Simulation summary

When the reaction Ru(C6H6)(chd)* → Ru(chd)* + C6H6* on Ru(0001) precovered with 5.0 O per nm² (1.59 nm² cell, chd: 1,3-cyclohexadiene) is calculated with harmonic transition-state theory on optB88-vdW//rev-vdW-DF2 (remark: the same calculation in rev-vdW-DF2 missed its lab check on clean surfaces' barriers; any barrier to entering the layer is left out; DFT didn't follow the whole path; the saddle is mainly another motion than the bond's breaking; may be too fast, as any rise to the separated fragments isn't counted), the log10 of the reaction probability per collision from the gas (300 °C, if the layer doesn't block it) is -2.1.

We ran harmonic transition-state theory on rev-vdW-DF2 on the reaction Mo(C6H6)2* → Mo(cyclo[CCHCHCHCHCH])(C6H6)* + H* on Mo(110) precovered with 4.6 H per nm² (surface cell area 1.75 nm²) (remark: this method missed its lab check on clean surfaces' barriers; any barrier to entering the layer is left out; may be too fast, as any rise to the separated fragments isn't counted) and found that its log10 of the reaction probability per collision from the gas (300 °C, if the layer doesn't block it) is 0.0.